According to PBE+D3(BJ), trigonal Pt4S3Se4Te (P3m1) has an average DOS within approximately ±0.4 eV of the Fermi level of 0.557 states/eV per atom.
According to r2SCAN, TaNbVC2 (R3m) has an average DOS within approximately ±0.4 eV of the Fermi level of 0.391 states/eV per atom.
At the PBEsol level, monoclinic Pt2NiPdGe4 (Pm) (1 + 1 superlattice) shows an average DOS within approximately ±0.4 eV of the Fermi level of 0.311 states/eV per atom.
At the LDA level, tetragonal Hf2PdZn (P4/mmm) shows an average DOS within approximately ±0.4 eV of the Fermi level of 0.770 states/eV per atom.
At the PW91 level, A15 Ta3Sn (remark: doubtful) shows an average DOS within approximately ±0.4 eV of the Fermi level of 0.916 states/eV per atom.
At the PBEsol level, orthorhombic Mo2Ni2Cu2AlIr (Pmmm) (1 + 1 superlattice) shows an average DOS within approximately ±0.4 eV of the Fermi level of 1.003 states/eV per atom.
According to LDA, monoclinic HfZr2MoC4 (Cm) has an average DOS within approximately ±0.4 eV of the Fermi level of 0.331 states/eV per atom.
According to PBE+D3(BJ), monoclinic Ta2W2Se7S (Pm) (2 + 2 superlattice) has an average DOS within approximately ±0.4 eV of the Fermi level of 0.350 states/eV per atom.
According to PBEsol, hexagonal LiAg3 (P6_3/mmc) has an average DOS within approximately ±0.4 eV of the Fermi level of 0.291 states/eV per atom.
According to PBE, orthorhombic FeCoPt3PdNi2 (Pmm2) (1 + 1 superlattice) has an average DOS within approximately ±0.4 eV of the Fermi level of 1.156 states/eV per atom, a spin polarization near EF of -52.44 % and a maximum atom-resolved spin moment of 3.095 Bohr magnetons.
At the PW91 level, tetragonal VCo3 (I4/mmm) shows an average DOS within approximately ±0.4 eV of the Fermi level of 1.181 states/eV per atom, a spin polarization near EF of -19.75 % and a maximum atom-resolved spin moment of 0.957 Bohr magnetons.
At the r2SCAN level, orthorhombic SrCa (Pmmn) (2 + 2 superlattice) shows an average DOS within approximately ±0.4 eV of the Fermi level of 1.049 states/eV per atom.